Calculated properties

compound & symmetry & system & method & result \\
\hline
ZnIn2S2TeSe & P1 & - & WC & hole mass (harmonic mean over directions) 0.266 m_e \\
trigonal Zr$_{3}$Pt$_{2}$NiGe$_{3}$ & P3m1 & - & PBEsol+DMFT & largest lasting moment of a d shell in the paramagnet 0.020 μB; largest instantaneous moment of a d shell 1.018 μB \\
trigonal NaLiZnO$_{2}$ & P3m1 & -3.6% strain along the [0001] axis, no transverse cell relaxation & LDA & hole mass (harmonic mean over directions) 1.120 m_e; energy relative to the unstrained cell 6.989 meV/atom; uniaxial stress, positive in tension -5.413 GPa \\
trigonal MgCdZn$_{4}$Se$_{6}$ & P3m1 & - & PBEsol & electron effective mass 0.09 m_e \\
BiSbSi2O7 & C2 & - & QSGW & computed smallest direct gap 4.654 eV; median energy of the optical transitions 10.22 eV \\
Rb2AgLaCl6 & Fm-3m & +0.75% biaxial strain in the (110) plane & r²SCAN & density 3.218 g/cm³; mean distance to the nearest neighbour 2.927 Å; shortest distance from Ag to its first shell of neighbours 2.690 Å; longest distance from Ag to its first shell of neighbours 2.729 Å; strain normal to the (110) plane -0.951 % \\
orthorhombic CeRuCo & Imma & - & LDA & density of states within about 0.2 eV of the Fermi level 1.511 states/eV per atom; spin polarisation near the Fermi level -26.93 %; largest spin moment on one atom 0.554 μB \\
triclinic C$_{10}$H$_{16}$N$_{2}$O$_{2}$ & P$\bar{1}$ & under 1 GPa pressure & HSE06+BSE & binding energy of the lowest direct exciton 1.447 eV; energy of the lowest bright exciton 2.759 eV; refractive index at 589 nm with excitons 1.833 \\
Cs3Na6SbAs2O12 & I222 & +3% shear strain between [010] and [001] & HSE06 & computed smallest direct gap 4.631 eV \\
BaPd2O4 & P21/m & - & N12-SX & computed band gap 2.35 eV \\
Ag4Ge2S4TeSe & Cm & - & r²SCAN & lattice constant a 7.177 Å; lattice constant b 11.96 Å; lattice constant c 6.804 Å; density 5.183 g/cm³; mean distance to the nearest neighbour 2.361 Å; β of the conventional cell 91.47 ° \\
monoclinic C$_{20}$H$_{8}$O$_{2}$ & P2$_{1}$/c & - & rVV10 & volume 9.5 Å³/atom \\
Mg3SeTe2 & P-3m1 & - & LDA & electron effective mass 0.22 m_e \\
tetragonal Hf$_{2}$GeSiO$_{8}$ & I$\bar{4}$ & - & r²SCAN & lattice constant a 4.780 Å; lattice constant c 10.45 Å; density 8.147 g/cm³; mean distance to the nearest neighbour 1.781 Å; shortest distance from Si to its first shell of neighbours 1.659 Å; longest distance from Si to its first shell of neighbours 1.659 Å \\
tetragonal MgNi$_{2}$Ga & P4$_{2}$/mmc & - & PBEsol & volume 12.6 Å³/atom \\
Ni2Cu7 & Immm & - & HSE06 & density of states within about 0.2 eV of the Fermi level 0.360 states/eV per atom \\
trigonal Sn$_{3}$Bi$_{2}$Se$_{6}$ & P$\bar{3}$1m & - & PET-MAD-S 1.6 (machine-learned potential) & formation energy -0.37 eV/atom \\
Fe2Rh5Pt & I4/mmm & +3% biaxial strain in the (001) plane, other dimensions held & PET-OMat-S (machine-learned potential) & energy relative to the unstrained cell 39.05 meV/atom; mean in-plane stress, positive in tension 13.91 GPa \\
CrAl12 & Im-3 & - & optB86b-vdW & computed band gap 0.00 eV \\
tetragonal HfTaNb$_{2}$Ni$_{4}$Si$_{8}$ & I4mm & collinear AFM, moments changing sign from one (110) plane to the next & PBEsol & density 7.597 g/cm³; mean distance to the nearest neighbour 2.441 Å \\
tetragonal Hf$_{8}$Ru$_{3}$Zn & P4/mmm & - & BEEF-vdW & formation energy -0.41 eV/atom \\
monoclinic Sc$_{4}$PbAsTe$_{2}$ & P2/m & - & r²SCAN & mean distance from the Pb site to its 6 nearest neighbours 2.870 Å \\
triclinic Ni$_{2}$Pd$_{2}$Au$_{3}$In$_{2}$ & P$\bar{1}$ & P$\bar{1}$ ordered phase, 57% dissimilar pairs & r²SCAN & density 13.37 g/cm³; mean distance to the nearest neighbour 2.695 Å; lattice constant a 4.660 Å; lattice constant b 7.502 Å; lattice constant c 8.910 Å \\
monoclinic Cu$_{4}$Si$_{2}$TeSe$_{5}$ & Cm & - & r²SCAN & volume 21.6 Å³/atom \\